Computed values

As$_{3}$SbSe$_{6}$ (No. 26)
functional: DD-RSH-CAM
theoretical energy gap: 0.86 eV

CaO$_{6}$S$_{2}$ (No. 146), nanosheet, number of layers: 1
functional: rVV10
heat of formation: -1.76 eV/atom